Ti/MgS(2 ML)/GaP(110) / DFT-PBEsol / log₁₀ D(E_midgap): 13.00 per eV and cm² / work of separation per unit area: 1.38 J/m^2
Ca on 2-plane Si on GaP(110) / DFT-PBEsol / log₁₀ D(E_midgap): 13.58 per eV and cm² / work of separation per unit area: 2.96 J/m^2
Rh/AlP(3 ML)/GaP(110) / DFT-PBEsol / log₁₀ D(E_midgap): 13.03 per eV and cm² / work of separation per unit area: 2.18 J/m^2
Ir/GaP(110) / DFT-PBEsol / log₁₀ D(E_midgap): 14.53 per eV and cm² / work of separation per unit area: 5.82 J/m^2
Al on H on 2-plane GaP on Si(110) / DFT-PBEsol / log₁₀ D(E_midgap): 13.41 per eV and cm² / work of separation per unit area: 0.291 J/m^2
Ag on H on 1-plane Si on GaP(110) / DFT-PBEsol / log₁₀ D(E_midgap): 13.60 per eV and cm² / work of separation per unit area: 0.282 J/m^2
Zn on P-terminated 2-atomic-layer ZnS on Si(110) / DFT-PBEsol / log₁₀ D(E_midgap): 13.37 per eV and cm² / work of separation per unit area: 1.31 J/m^2
Pd on 3-plane Si on GaP(110) / DFT-PBEsol / log₁₀ D(E_midgap): 13.83 per eV and cm² / work of separation per unit area: 2.78 J/m^2
Ca contact on Ge(110) with 3 monolayers of ZnS in between / DFT-PBEsol / log₁₀ D(E_midgap): 13.28 per eV and cm² / work of separation per unit area: 1.16 J/m^2
Rh contact on GaP(110) with 3 monolayers of Si in between / DFT-PBEsol / log₁₀ D(E_midgap): 13.26 per eV and cm² / work of separation per unit area: 2.81 J/m^2
Ag/ZnS(3 ML)/GaAs(110) / DFT-PBEsol / log₁₀ D(E_midgap): 13.35 per eV and cm² / work of separation per unit area: 1.27 J/m^2
Pt/MgS(2 ML)/InP(110) / DFT-PBEsol / log₁₀ D(E_midgap): 13.22 per eV and cm² / work of separation per unit area: 1.32 J/m^2 / Schottky pinning parameter S: 0.48
Pd/MgSe(3 ML)/InP(110) / DFT-PBEsol / log₁₀ D(E_midgap): 13.01 per eV and cm² / work of separation per unit area: 1.11 J/m^2
Pt contact on Ge(110) with 2 monolayers of ZnS in between / DFT-PBEsol / log₁₀ D(E_midgap): 13.75 per eV and cm² / work of separation per unit area: 0.965 J/m^2
Ag on P-terminated 3-atomic-layer ZnS on Si(110) / DFT-PBEsol / log₁₀ D(E_midgap): 13.09 per eV and cm² / work of separation per unit area: 1.01 J/m^2
Pt/AlP(2 ML)/GaP(110) / DFT-PBEsol / log₁₀ D(E_midgap): 13.67 per eV and cm² / work of separation per unit area: 2.06 J/m^2 / Schottky pinning parameter S: 0.14